Simulation summary

compound & symmetry & theory & result \\
\hline
EuLu2O4 & Pnma & r2SCAN meta-GGA & crystal elongation from the Wulff construction 1.09; flatness of the crystal's equilibrium form 1.07; fraction of the Wulff shape covered by the predominant {hkl} family 27 %; weighted surface energy of the Wulff shape 1.255 J m-2; nanoparticle formation energy (size 5 nm) -3.483 eV per atom \\
Eu3In & P63/mmc & r2SCAN+rVV10 & crystal elongation from the Wulff construction 1.07; flatness of the crystal's equilibrium form 1; weighted surface energy of the Wulff shape 0.766 J m-2; nanoparticle formation energy (size 5 nm) -0.174 eV per atom; sphericity Ψ of the equilibrium particle shape 0.98 \\
Sr₃GaO & Pm-3m & r2SCAN meta-GGA & crystal elongation from the Wulff construction 1; flatness of the crystal's equilibrium form 1; weighted surface energy of the Wulff shape 0.634 J m-2; nanoparticle formation energy (size 5 nm) -1.233 eV per atom; sphericity Ψ of the equilibrium particle shape 0.93 \\
YGa₂ & P6/mmm & r2SCAN meta-GGA & crystal elongation from the Wulff construction 1; flatness of the crystal's equilibrium form 1.09; weighted surface energy of the Wulff shape 1.15 J m-2; nanoparticle formation energy (size 5 nm) -0.577 eV per atom; sphericity Ψ of the equilibrium particle shape 0.91 \\